Calculated properties

According to r²SCAN, Nb4Au (#69) has a density of states within about 0.2 eV of the Fermi level of 0.881 states/eV per atom. At the GAM level, Sc2V2SiGe (#107) shows a density of states within about 0.2 eV of the Fermi level of 1.029 states/eV per atom.